compound & system & method & remark & result \\
\hline
amorphous SiO₂ with a surface OH density of 4.1 nm⁻² & etch step (*O)2Si(OH)2 + H2O(g) + H2O(g) → (*O)Si(OH)3 + *OH + H2O(g) (H2O breaking the Si-O back bond, with a second H2O as the proton's relay; once the site has reacted with 1 H2O), at the silicon atom originally bound to oxygen at 1.61, 1.63, 1.63 and 1.63 Å, with the 1.63 Å bond being cleaved, 1.45 nm² slab model & rev-vdW-DF2//r2SCAN+rVV10 & r2SCAN+rVV10 missed its lab check on barriers; a barrierless path may exist; one patch of a glass that a learned potential made; one site of one small amorphous model; the surface is metastable, as it has a lower form & activation energy from the adsorbed state 1.36 eV; transition-state energy relative to the separated reactants -0.02 eV; E_a,rev (from adsorbed products) 0.78 eV \\
clean silicon (001) surface with a 2×1 reconstruction & reaction C2H2(g) → C2H2* (addition to dangling bonds; one C atom bonds to each site) at neighbouring atoms of two dimers in one row (bare Si and bare Si), A = 2.36 nm² per surface cell & RPBE//r2SCAN+rVV10 & r2SCAN+rVV10 missed its lab check on barriers; a barrierless path may exist; a higher saddle may lie on the way; a state with two lone dangling bonds may have a lower, spin-polarized form; other bonds change too; the saddle may be that of another motion & E_a from the start of the path 0.49 eV; transition-state energy relative to the separated reactants -0.12 eV; backward reaction barrier 1.96 eV \\